Simulation summary

According to HSE06 on r2SCAN geometries, the deformation-type intrinsic stacking fault (I2) on (0001) in hexagonal CdS (P6_3mc) has a fault-induced potential step ΔV (electron potential energy), crossing towards the cation face of -0.082 eV.
According to HSE06 on r2SCAN geometries, the twinned slab bounded by two (111) twin boundaries three interplanar spacings apart in cubic GaAs (F-43m) (for the pair of bounding faces) has a fault-induced potential step ΔV (electron potential energy), crossing towards the cation face of 0.003 eV.
According to HSE06 on r2SCAN geometries, the I1 stacking fault on (0001) in InN (P63mc) (under 3% compressive strain along the plane's normal, counting the work against that constant stress) has a fault-induced potential step ΔV (electron potential energy), crossing towards the cation face of -0.167 eV.
According to LDA on r2SCAN geometries, the cubic stacking inclusion, four layers thick, on (0001) in hexagonal InAs (P6_3mc) (for the pair of bounding faces) has a fault-induced potential step ΔV (electron potential energy), crossing towards the cation face of -0.022 eV.
At the HSE06 on r2SCAN geometries level, the SSSF (4,2) on (0001) in hexagonal SiC (P6_3mc) (6H polytype, Zhdanov stacking sequence running towards the silicon face, with the in-plane lattice under 2% biaxial expansion) shows a fault-induced potential step ΔV (electron potential energy), crossing towards the cation face of -0.002 eV.
According to LDA on r2SCAN geometries, the (0001) I1 intrinsic stacking fault in hexagonal InP (P6_3mc) has a fault-induced potential step ΔV (electron potential energy), crossing towards the cation face of -0.009 eV.
At the PBEsol on r2SCAN geometries level, the intrinsic stacking fault (ISF) on (111) in cubic BAs (F-43m) (2% biaxial compressive strain in the plane) shows a fault-induced potential step ΔV (electron potential energy), crossing towards the cation face of -0.045 eV.
According to HSE06 on r2SCAN geometries, the intrinsic stacking fault (ISF) on (111) in cubic InSb (F-43m) (remark: the cell has little or no gap) has a fault-induced potential step ΔV (electron potential energy), crossing towards the cation face of 0.001 eV.